Relaxed structures from a DFT study of a Ga dangling bond (backed by three N) near the interface of SiO2 on the polar faces of Al0.25Ga0.75N

They can include metastable forms and reference structures, such as a clean host or a free molecule. Learned potentials proposed many of the starting structures, and made any amorphous part.

A reaction's end (Al20Ga59H8N76O73Si33, net moment 1 μB), relaxed in r2SCAN:
269
Lattice="11.4786 0 0 -0.4415 11.4701 0 0.8757 -0.6175 24.9292" pbc="T T T"
N 8.561 7.203 0.505
N 2.374 8.865 0.453
N 4.708 11.104 0.575
N 9.49 4.185 0.678
N 6.319 4.928 0.74
N 3.378 5.748 0.722
N 0.239 6.47 0.717
N 5.491 7.979 0.688
N 1.125 3.426 0.846
N 10.836 9.595 0.847
N 1.969 0.452 0.877
N 10.466 1.16 0.92
N 7.317 1.941 0.855
N 4.227 2.728 0.939
N 7.872 10.376 0.852
Ga 10.377 7.743 1.236
Ga 4.175 9.346 1.216
Ga 6.874 0.126 1.346
Ga 3.838 0.883 1.309
Ga 11.241 4.725 1.346
Ga 8.115 5.429 1.255
Ga 2.004 7.063 1.271
Ga 7.299 8.56 1.308
Al 1.138 10.099 1.282
Ga 9.108 2.422 1.402
Ga 2.88 4.004 1.423
Al 5.107 6.213 1.372
Al 9.578 10.89 1.443
Al 0.683 1.692 1.458
Ga 6.003 3.205 1.492
N 8.153 5.483 3.24
N 10.39 7.761 3.215
N 4.223 9.27 3.22
N 1.215 10.021 3.198
N 6.89 0.131 3.298
N 3.843 0.894 3.283
N 0.739 1.687 3.319
N 9.094 2.444 3.345
N 11.285 4.727 3.289
N 5.124 6.26 3.274
N 2.087 7.055 3.253
N 7.277 8.525 3.255
N 9.566 10.837 3.312
N 6.029 3.244 3.402
N 2.924 4.037 3.357
Ga 2.064 0.368 3.868
Ga 10.444 1.165 3.936
Ga 4.243 2.695 3.936
Ga 1.149 3.476 3.949
Ga 9.51 4.246 3.931
Al 6.441 5.014 3.912
Al 3.38 5.792 3.9
Ga 0.284 6.521 3.873
Ga 8.633 7.258 3.888
Al 5.545 8.031 3.862
Al 2.502 8.802 3.878
Ga 10.9 9.541 3.869
Ga 7.784 10.317 3.908
Ga 4.694 11.062 3.917
Ga 7.333 1.914 3.962
N 2.076 0.383 5.811
N 6.476 5.01 5.806
N 3.374 5.81 5.801
N 0.337 6.494 5.846
N 8.671 7.281 5.84
N 5.569 8.072 5.776
N 2.555 8.783 5.802
N 10.919 9.555 5.818
N 10.467 1.161 5.868
N 7.344 1.882 5.897
N 4.262 2.697 5.874
N 1.137 3.492 5.882
N 9.587 4.255 5.879
N 7.78 10.356 5.86
N 4.749 11.051 5.888
Ga 2.931 4.013 6.436
Al 2.074 7.037 6.424
Al 4.292 9.293 6.447
Ga 1.21 10.071 6.45
Al 6.931 0.129 6.473
Ga 3.838 0.888 6.453
Ga 0.767 1.667 6.475
Ga 9.13 2.439 6.472
Ga 6.052 3.225 6.478
Al 11.327 4.749 6.459
Ga 8.228 5.503 6.522
Ga 5.161 6.284 6.476
Ga 10.454 7.777 6.455
Ga 7.343 8.558 6.481
Ga 9.582 10.833 6.46
N 11.344 4.733 8.347
N 2.099 7.032 8.335
N 6.963 0.146 8.366
N 3.832 0.937 8.4
N 0.84 1.635 8.42
N 9.147 2.422 8.396
N 6.041 3.258 8.433
N 2.991 3.99 8.367
N 10.453 7.795 8.394
N 7.348 8.541 8.442
N 4.365 9.263 8.373
N 1.252 10.13 8.408
N 9.622 10.836 8.395
N 8.203 5.478 8.481
N 5.24 6.275 8.46
Al 4.282 2.726 8.902
Ga 4.748 11.118 8.944
Al 2.132 0.395 9.044
Ga 10.506 1.168 9.009
Ga 7.377 1.938 9.038
Ga 1.217 3.472 9.001
Ga 9.587 4.197 9.043
Ga 3.447 5.756 9.02
Ga 0.302 6.52 8.979
Ga 2.558 8.818 8.953
Ga 10.95 9.568 9.046
Al 6.482 4.982 9.121
Ga 8.7 7.28 9.104
Al 5.659 8.017 9.076
Ga 7.86 10.335 9.051
N 4.26 2.76 10.734
N 10.569 1.228 10.921
N 1.206 3.443 10.939
N 0.376 6.553 10.92
N 4.738 11.092 10.898
N 2.163 0.4 10.993
N 7.412 1.927 11.005
N 9.605 4.114 10.963
N 3.407 5.817 10.999
N 8.727 7.266 11.042
N 5.649 8.064 11.043
N 2.633 8.784 10.952
N 11.011 9.562 10.965
N 7.941 10.359 10.987
N 6.463 4.957 11.089
Al 2.094 7.049 11.273
Al 4.36 9.346 11.302
Ga 3.98 1.02 11.469
Al 0.829 1.68 11.467
Ga 11.369 4.742 11.528
Ga 6.987 0.12 11.578
Al 9.189 2.359 11.62
Ga 5.972 3.103 11.55
Ga 2.973 3.983 11.641
Ga 8.311 5.436 11.626
Ga 9.743 10.89 11.578
Ga 10.513 7.805 11.744
Ga 7.473 8.592 11.735
Ga 1.268 10.053 11.657
Ga 5.157 6.26 11.805
O 5.043 1.901 12.986
O 6.145 11.022 13.235
O 10.735 -0.27 13.307
O 9.149 1.842 13.28
O 11.395 5.041 13.318
H 10.579 7.853 13.268
N 1.226 1.711 13.359
O 8.677 5.18 13.365
O 1.513 9.573 13.399
O 7.547 8.825 13.549
H 2.208 1.855 13.604
O 4.956 6.147 13.634
H 0.919 0.839 13.798
H 0.766 2.464 13.866
Si 9.781 0.679 14.218
Si 10.051 5.171 14.196
Si 7.05 10.181 14.28
O 3.181 7.799 14.519
Si 5.065 2.238 14.591
O 6.225 3.388 14.712
Si 2.444 9.253 14.658
O 3.584 10.417 14.676
O 8.672 -0.317 14.841
Si 4.023 6.451 14.919
O 3.55 2.739 14.986
O 2.889 5.269 15.14
O 10.039 3.903 15.196
O 10.026 6.471 15.193
O 10.685 1.379 15.398
O 5.422 0.98 15.531
O 6.041 9.951 15.541
O 1.036 3.276 15.72
Si 2.586 3.805 15.774
O 7.617 5.555 15.82
Si 4.72 10.857 15.755
Si 10.943 2.87 16.006
Si 6.966 4.06 16.004
O 1.688 9.3 16.065
Si 8.818 6.61 16.246
O 4.847 6.606 16.353
O 8.455 8.194 16.449
O 7.966 2.972 16.657
O 10.702 9.638 16.675
O 5.761 4.271 17.07
O 4.174 10.589 17.247
O 2.938 3.796 17.325
Si 0.692 9.328 17.31
Si 9.231 9.349 17.295
O 8.316 10.664 17.522
O 10.429 2.914 17.554
Si 5.417 5.746 17.648
O 9.304 6.125 17.717
Si 8.852 2.877 18.02
O 0.765 7.884 18.06
O 1.14 10.506 18.355
O 6.763 6.235 18.465
Si 2.973 4.561 18.736
Si 8.134 -0.055 18.828
O 8.553 1.5 18.79
O 4.252 5.562 18.754
O 9.604 8.885 18.812
Si 4.534 10.998 18.77
O 6.551 -0.208 18.86
O 1.651 5.474 18.92
Si 8.269 5.714 18.895
O 8.397 4.093 19.006
O 4.231 0.935 19.075
Si 1.206 6.977 19.33
O 4.105 9.773 19.75
O 3.095 3.365 19.803
Si 1.395 -0.459 19.898
O 2.481 7.671 20.041
Si 3.38 1.812 20.14
O 1.932 1.046 20.188
Si 9.638 9.813 20.151
O 8.296 10.707 20.166
O 10.861 10.873 20.242
O 8.76 6.386 20.277
O 11.431 6.805 20.345
Si 3.039 9.03 20.717
O 1.777 10.036 20.891
Si 10.012 7.077 21.045
O 9.772 8.669 21.269
O 4.288 1.898 21.479
O 5.839 -0.215 22.035
O 3.605 8.649 22.195
Si 5.272 1.194 22.543
O 10.041 6.453 22.56
O 6.157 8.682 23.147
O 5.409 4.236 23.217
O 6.476 1.98 23.305
O 11.528 4.326 23.262
O 1.567 7.351 23.288
O 10.29 1.938 23.375
O 8.835 4.101 23.385
O 2.813 4.734 23.351
O 7.42 6.279 23.417
O 1.63 0.899 23.496
O 4.714 6.656 23.549
Ga 6.082 10.431 23.486
O 8.275 -0.534 23.551
Si 2.744 8.394 23.566
O 8.746 8.355 23.629
O 10.407 10.36 23.594
O 4.207 0.671 23.727
Ga 7.071 3.743 23.713
Ga 1.247 5.598 23.69
Si 8.97 6.768 23.717
O 2.081 9.889 23.709
Si 10.278 3.484 23.789
Si 6.186 7.287 23.842
Ga 11.362 0.604 23.868
Si 4.265 5.113 23.851
Si 2.797 -0.028 24.049
Si 8.934 9.891 24.008
H 8.167 1.292 24.758
H 2.028 2.801 24.75
H 11.659 9.065 24.755
H 5.194 2.144 24.853

A reaction's end (Al20Ga59H8N76O73Si33, net moment 1 μB), relaxed in r2SCAN:
269
Lattice="11.4786 0 0 -0.4415 11.4701 0 0.8757 -0.6175 24.9292" pbc="T T T"
N 8.559 7.206 0.503
N 2.375 8.869 0.452
N 4.707 11.107 0.574
N 9.488 4.189 0.675
N 6.317 4.931 0.738
N 3.377 5.752 0.718
N 0.239 6.475 0.711
N 5.489 7.982 0.685
N 1.122 3.43 0.842
N 10.833 9.597 0.845
N 1.966 0.456 0.875
N 10.463 1.165 0.918
N 7.314 1.945 0.853
N 4.222 2.732 0.937
N 7.869 10.379 0.852
Ga 10.375 7.746 1.233
Ga 4.174 9.349 1.216
Ga 6.872 0.13 1.345
Ga 3.835 0.887 1.304
Ga 11.239 4.73 1.34
Ga 8.113 5.432 1.253
Ga 2.003 7.067 1.268
Ga 7.297 8.564 1.305
Al 1.135 10.103 1.277
Ga 9.105 2.426 1.398
Ga 2.877 4.009 1.42
Al 5.105 6.216 1.37
Al 9.575 10.894 1.439
Al 0.68 1.696 1.455
Ga 5.998 3.207 1.489
N 8.147 5.486 3.236
N 2.083 7.057 3.25
N 10.385 7.762 3.212
N 4.219 9.273 3.219
N 1.211 10.023 3.194
N 6.885 0.133 3.296
N 3.839 0.896 3.279
N 0.735 1.69 3.316
N 9.087 2.446 3.341
N 11.28 4.73 3.284
N 5.119 6.263 3.273
N 7.271 8.528 3.253
N 9.561 10.839 3.309
N 6.023 3.246 3.4
N 2.92 4.04 3.353
Ga 2.06 0.37 3.863
Ga 10.438 1.168 3.93
Ga 4.237 2.697 3.933
Ga 1.144 3.479 3.944
Ga 9.505 4.249 3.925
Al 6.435 5.016 3.91
Al 3.375 5.794 3.897
Ga 0.279 6.523 3.869
Ga 8.628 7.26 3.884
Al 5.539 8.034 3.861
Al 2.498 8.804 3.875
Ga 10.896 9.543 3.863
Ga 7.778 10.32 3.905
Ga 4.688 11.064 3.916
Ga 7.326 1.917 3.96
N 2.072 0.383 5.806
N 6.466 5.011 5.805
N 3.366 5.81 5.799
N 0.33 6.496 5.841
N 8.662 7.282 5.836
N 5.56 8.073 5.776
N 2.549 8.784 5.801
N 10.913 9.557 5.812
N 10.457 1.163 5.863
N 7.333 1.883 5.895
N 4.253 2.698 5.871
N 1.13 3.494 5.876
N 9.578 4.257 5.872
N 7.77 10.358 5.858
N 4.741 11.052 5.887
Ga 2.923 4.012 6.435
Al 2.067 7.037 6.42
Ga 10.446 7.779 6.447
Al 4.284 9.296 6.449
Ga 1.204 10.073 6.444
Al 6.921 0.13 6.474
Ga 3.832 0.889 6.454
Ga 0.759 1.667 6.464
Ga 9.12 2.442 6.463
Ga 6.041 3.226 6.479
Al 11.318 4.749 6.451
Ga 8.219 5.504 6.518
Ga 5.153 6.284 6.475
Ga 7.335 8.56 6.478
Ga 9.574 10.833 6.451
N 11.33 4.731 8.338
N 2.092 7.03 8.331
N 6.95 0.146 8.369
N 3.825 0.937 8.403
N 0.829 1.631 8.407
N 9.133 2.425 8.385
N 6.027 3.258 8.436
N 2.978 3.985 8.366
N 10.443 7.796 8.385
N 7.338 8.542 8.439
N 4.355 9.267 8.379
N 1.245 10.131 8.403
N 9.611 10.834 8.386
N 8.191 5.479 8.477
N 5.229 6.275 8.46
Al 4.269 2.725 8.913
Ga 2.546 8.818 8.95
Al 2.123 0.398 9.04
Ga 10.492 1.169 8.986
Ga 7.367 1.94 9.037
Ga 1.198 3.465 8.991
Ga 9.574 4.198 9.037
Ga 3.436 5.751 9.016
Ga 0.291 6.518 8.965
Ga 10.944 9.568 9.036
Ga 7.851 10.336 9.045
Ga 4.737 11.122 8.959
Al 6.471 4.981 9.123
Ga 8.691 7.28 9.098
Al 5.649 8.017 9.073
N 4.235 2.765 10.745
N 10.544 1.228 10.892
N 1.181 3.429 10.923
N 0.362 6.55 10.9
N 4.725 11.095 10.924
N 2.15 0.402 10.987
N 7.401 1.931 11.002
N 9.591 4.115 10.958
N 3.388 5.797 10.994
N 8.719 7.266 11.035
N 5.636 8.064 11.039
N 2.617 8.775 10.95
N 11.008 9.564 10.957
N 7.934 10.36 10.982
N 6.451 4.956 11.091
Al 2.08 7.037 11.256
Al 4.342 9.341 11.296
Ga 3.96 1.03 11.5
Al 0.797 1.669 11.466
Ga 11.356 4.739 11.517
Ga 9.74 10.897 11.549
Ga 6.984 0.126 11.582
Al 9.178 2.36 11.611
Ga 5.957 3.101 11.558
Ga 2.931 3.967 11.599
Ga 8.3 5.437 11.626
Ga 10.507 7.803 11.731
Ga 7.465 8.59 11.725
Ga 1.263 10.056 11.657
Ga 5.141 6.259 11.8
O 5.053 1.927 12.998
H 2.949 3.882 13.124
O 10.825 -0.22 13.262
N 1.162 1.592 13.329
O 9.171 1.841 13.272
O 11.407 5.104 13.293
H 10.591 7.882 13.254
O 6.217 11.079 13.265
O 8.689 5.205 13.363
O 1.569 9.665 13.413
O 7.555 8.826 13.536
O 4.956 6.162 13.629
H 1.443 0.718 13.771
H 1.119 2.327 14.038
Si 9.855 0.704 14.199
Si 10.071 5.207 14.181
Si 7.113 10.195 14.277
O 3.186 7.817 14.518
Si 5.11 2.253 14.609
O 6.275 3.407 14.699
Si 2.491 9.289 14.667
O 3.664 10.418 14.691
O 8.795 -0.358 14.808
Si 4.046 6.479 14.928
O 3.632 2.744 15.092
O 10.078 3.929 15.17
O 2.935 5.293 15.204
O 10.049 6.503 15.183
O 10.733 1.403 15.39
O 5.506 0.992 15.531
O 6.126 9.979 15.558
O 1.087 3.277 15.661
Si 2.635 3.815 15.801
O 7.644 5.593 15.817
Si 4.796 10.875 15.766
Si 10.992 2.902 15.974
Si 6.996 4.095 15.992
O 1.729 9.35 16.072
Si 8.845 6.648 16.24
O 4.895 6.662 16.345
O 8.491 8.233 16.445
O 8.003 3.018 16.654
O 10.738 9.674 16.676
O 5.777 4.307 17.044
Si 0.728 9.364 17.313
Si 9.264 9.389 17.293
O 4.241 10.615 17.257
O 2.892 3.806 17.371
O 10.481 2.959 17.524
O 8.345 10.702 17.519
Si 5.445 5.782 17.634
O 9.334 6.165 17.711
Si 8.907 2.92 18.005
O 0.799 7.917 18.058
O 1.172 10.538 18.364
O 6.792 6.254 18.46
O 4.271 5.601 18.729
Si 5.022 -0.431 18.78
Si 8.178 -0.007 18.826
O 8.62 1.542 18.775
Si 2.993 4.599 18.759
O 9.637 8.927 18.813
O 6.593 -0.136 18.875
Si 8.302 5.746 18.888
O 8.451 4.128 19
O 1.679 5.518 18.969
O 4.252 0.965 19.081
Si 1.232 7.027 19.344
O 3.153 3.416 19.836
O 4.162 9.809 19.76
Si 1.43 -0.41 19.901
O 2.502 7.737 20.048
Si 3.404 1.851 20.144
O 1.943 1.107 20.17
Si 9.669 9.849 20.155
O 8.336 10.755 20.164
O 8.783 6.423 20.27
O 10.902 10.895 20.26
O 11.453 6.865 20.355
Si 3.081 9.085 20.726
O 1.842 10.118 20.902
Si 10.027 7.115 21.049
O 9.776 8.704 21.276
O 4.299 1.908 21.492
O 5.851 -0.206 22.036
O 3.626 8.684 22.209
Si 5.278 1.196 22.551
O 10.049 6.473 22.557
O 6.167 8.684 23.144
O 5.414 4.244 23.212
O 6.476 1.984 23.319
O 11.528 4.334 23.259
O 2.815 4.733 23.348
O 1.586 7.35 23.273
O 10.29 1.944 23.371
O 8.837 4.11 23.381
O 7.422 6.282 23.413
O 1.63 0.904 23.493
O 4.714 6.661 23.544
Ga 6.084 10.432 23.487
O 8.276 -0.528 23.551
Si 2.751 8.402 23.565
O 8.747 8.359 23.631
O 10.407 10.365 23.597
O 4.21 0.661 23.727
Ga 7.073 3.751 23.713
Ga 1.252 5.602 23.684
Si 8.973 6.773 23.713
O 2.067 9.888 23.716
Si 10.278 3.491 23.786
Si 4.266 5.117 23.846
Si 6.188 7.289 23.838
Ga 11.362 0.61 23.866
Si 2.794 -0.027 24.047
Si 8.934 9.895 24.007
H 2.027 2.803 24.746
H 8.162 1.295 24.756
H 11.655 9.069 24.753
H 5.192 2.151 24.851

A reaction's end (Al20Ga59H8N76O73Si33, net moment 1 μB), relaxed in r2SCAN:
269
Lattice="11.4786 0 0 -0.4415 11.4701 0 0.8757 -0.6175 24.9292" pbc="T T T"
N 2.257 8.822 0.417
N 8.452 7.167 0.479
N 9.355 4.141 0.646
N 5.384 7.908 0.648
N 4.583 11.031 0.556
N 6.201 4.876 0.714
N 3.255 5.701 0.679
N 0.114 6.43 0.66
N 1.821 0.389 0.847
N 7.175 1.884 0.835
N 0.986 3.377 0.813
N 10.706 9.541 0.812
N 7.737 10.299 0.805
N 10.327 1.121 0.9
N 4.082 2.684 0.929
Ga 7.986 5.39 1.226
Ga 1.876 7.01 1.226
Ga 10.247 7.693 1.204
Ga 4.052 9.271 1.184
Ga 6.748 0.064 1.315
Ga 3.696 0.827 1.26
Ga 11.106 4.683 1.298
Al 4.975 6.154 1.344
Ga 7.171 8.497 1.282
Al 1 10.042 1.252
Al 0.545 1.642 1.431
Ga 8.96 2.376 1.367
Ga 2.735 3.963 1.393
Al 9.438 10.837 1.394
Ga 5.862 3.151 1.467
N 3.67 0.836 3.241
N 11.111 4.674 3.244
N 7.975 5.431 3.209
N 4.95 6.199 3.245
N 1.918 6.991 3.216
N 10.216 7.701 3.179
N 7.099 8.467 3.225
N 4.05 9.203 3.182
N 1.043 9.96 3.166
N 6.717 0.071 3.263
N 0.569 1.632 3.291
N 8.91 2.391 3.308
N 2.75 3.983 3.325
N 9.383 10.777 3.267
N 5.851 3.189 3.377
Ga 1.894 0.309 3.831
Ga 0.107 6.464 3.833
Al 5.365 7.968 3.833
Al 2.325 8.738 3.841
Ga 10.718 9.484 3.82
Ga 10.258 1.109 3.879
Ga 7.148 1.856 3.933
Ga 4.064 2.635 3.905
Ga 0.975 3.425 3.909
Ga 9.331 4.193 3.885
Al 6.26 4.956 3.89
Al 3.206 5.729 3.877
Ga 8.453 7.203 3.856
Ga 7.598 10.257 3.877
Ga 4.514 11.001 3.874
N 5.346 8.005 5.744
N 1.867 0.317 5.776
N 10.236 1.098 5.808
N 4.048 2.63 5.844
N 0.93 3.435 5.842
N 9.37 4.198 5.831
N 6.256 4.951 5.786
N 3.167 5.734 5.784
N 0.12 6.434 5.807
N 8.447 7.222 5.807
N 2.339 8.714 5.766
N 10.694 9.492 5.766
N 7.543 10.29 5.831
N 4.528 10.984 5.836
N 7.117 1.821 5.868
Al 6.685 0.069 6.448
Ga 3.635 0.818 6.429
Ga 0.534 1.604 6.395
Ga 8.904 2.383 6.417
Ga 2.723 3.933 6.429
Al 11.107 4.683 6.406
Al 1.859 6.963 6.381
Ga 10.226 7.716 6.404
Al 4.074 9.236 6.415
Ga 0.981 10.002 6.391
Ga 9.347 10.769 6.389
Ga 5.825 3.167 6.468
Ga 8.007 5.442 6.485
Ga 4.948 6.227 6.47
Ga 7.105 8.487 6.46
N 6.664 0.091 8.341
N 0.545 1.563 8.327
N 8.894 2.374 8.336
N 11.091 4.659 8.29
N 1.853 6.941 8.288
N 10.183 7.731 8.348
N 4.103 9.206 8.329
N 9.332 10.76 8.321
N 3.591 0.856 8.37
N 5.787 3.206 8.426
N 2.749 3.887 8.381
N 7.953 5.42 8.441
N 7.057 8.458 8.426
N 0.967 10.052 8.354
N 4.993 6.224 8.467
Al 1.859 0.353 8.924
Ga 10.216 1.085 8.921
Al 4.056 2.612 8.942
Ga 0.93 3.367 8.934
Ga 11.517 6.448 8.898
Ga 2.311 8.745 8.866
Ga 7.13 1.882 9
Ga 9.329 4.147 8.993
Ga 3.208 5.679 8.978
Ga 10.644 9.506 8.964
Ga 7.555 10.27 8.96
Ga 4.465 11.023 9.031
Al 6.246 4.93 9.126
Ga 8.427 7.212 9.076
Al 5.35 7.986 9.124
N 1.796 0.343 10.805
N 10.194 1.104 10.832
N 4.038 2.625 10.792
N 11.553 6.474 10.825
N 2.262 8.699 10.825
N 7.186 1.889 10.941
N 0.894 3.29 10.879
N 9.355 4.088 10.915
N 7.58 10.279 10.875
N 3.133 5.72 10.989
N 8.451 7.214 11.022
N 10.643 9.528 10.958
N 4.431 10.975 10.993
N 6.257 4.928 11.103
N 5.282 8.031 11.112
Al 1.792 6.957 11.158
Ga 0.965 10.035 11.23
Ga 2.687 3.843 11.345
Al 0.458 1.512 11.444
Ga 6.666 0.097 11.497
Al 8.935 2.347 11.544
Ga 11.12 4.662 11.46
Ga 9.31 10.824 11.482
Ga 5.774 3.069 11.579
Ga 3.585 0.878 11.685
Ga 8.113 5.394 11.69
Ga 10.231 7.721 11.697
Ga 7.144 8.533 11.65
Al 3.892 9.277 11.687
Ga 4.92 6.206 11.813
O 11.708 1.063 13.11
O 9.281 2.174 13.245
O 5.287 2.321 13.186
O 11.453 5.094 13.218
H 10.495 7.84 13.202
O 3.012 9.269 13.236
O 6.922 -0.054 13.265
N 2.472 3.831 13.256
O 8.792 5.307 13.388
O 7.526 8.935 13.406
H 1.554 4.239 13.498
H 2.536 2.888 13.632
H 3.195 4.396 13.694
O 4.8 6.038 13.671
O 9.092 11.075 13.663
Si 10.305 1.13 13.916
Si 7.506 10.432 13.996
Si 10.174 5.241 14.209
Si 5.435 2.442 14.774
Si 3.209 9.261 14.853
O 6.553 3.61 14.983
O 4.374 10.341 15.064
O 10.345 4.007 15.243
Si 4.319 6.342 15.196
O 10.254 6.547 15.207
O 3.938 2.787 15.342
O 3.647 7.787 15.294
O 10.719 1.469 15.451
O 3.127 5.256 15.545
O 7.008 10.494 15.542
O 5.915 1.178 15.645
O 1.337 3.202 15.794
O 1.917 9.57 15.808
Si 5.518 11.064 15.929
Si 11.219 2.921 16.034
Si 2.855 3.735 16.07
O 8.015 5.546 16.08
Si 7.363 4.057 16.294
O 5.405 6.353 16.426
Si 9.171 6.676 16.392
O 8.78 8.257 16.588
O 10.981 9.744 16.728
O 8.388 2.933 16.838
Si 1.048 9.453 17.178
Si 9.548 9.42 17.436
O 6.254 4.162 17.484
O 5.13 10.732 17.454
O 10.849 3.005 17.616
O 3.122 3.704 17.63
O 8.625 10.728 17.745
Si 5.846 5.682 17.856
O 9.727 6.236 17.853
O 1.136 8.001 17.954
Si 9.316 2.926 18.178
O 1.552 10.599 18.24
O 7.156 6.279 18.645
O 4.579 5.641 18.848
Si 3.281 4.668 18.904
O 9.969 8.917 18.924
Si 5.512 -0.313 19.008
O 9.141 1.571 19.017
O 1.998 5.639 18.982
Si 8.684 5.786 19.017
Si 8.589 0.06 19.102
O 8.865 4.172 19.127
O 4.588 1.018 19.193
Si 1.509 7.147 19.304
O 7.019 0.107 19.363
Si 1.774 -0.292 19.75
O 4.562 9.839 19.833
O 2.15 1.273 19.924
O 3.472 3.545 20.034
O 2.729 7.929 20.012
Si 3.626 1.936 20.15
O 11.281 10.922 20.173
O 11.754 6.895 20.349
Si 10.084 9.848 20.254
O 9.106 6.499 20.393
O 8.758 10.746 20.388
Si 3.368 9.221 20.743
O 2.247 10.387 20.825
Si 10.379 7.146 21.152
O 10.269 8.741 21.396
O 4.289 1.88 21.61
O 5.785 -0.263 22.081
O 3.673 8.739 22.276
Si 5.236 1.126 22.638
O 10.226 6.48 22.662
O 6.173 8.605 23.109
O 5.336 4.17 23.196
O 1.581 7.281 23.175
O 10.156 1.89 23.346
O 8.762 4.09 23.328
O 11.482 4.216 23.253
O 2.731 4.685 23.302
O 6.426 1.914 23.409
O 7.414 6.24 23.366
O 8.173 -0.575 23.54
O 1.53 0.87 23.464
O 4.673 6.589 23.49
O 8.739 8.322 23.508
Si 2.679 8.379 23.529
Ga 5.995 10.33 23.508
Ga 1.161 5.553 23.635
O 10.312 10.348 23.608
Ga 7.003 3.709 23.703
Si 8.967 6.742 23.669
O 1.924 9.835 23.655
O 4.122 0.568 23.764
Si 10.182 3.437 23.757
Si 4.182 5.058 23.803
Si 6.146 7.208 23.797
Ga 11.259 0.589 23.851
Si 2.673 -0.088 24.017
Si 8.837 9.846 23.966
H 8.004 1.239 24.739
H 1.891 2.746 24.717
H 11.531 9.017 24.72
H 5.061 2.127 24.847
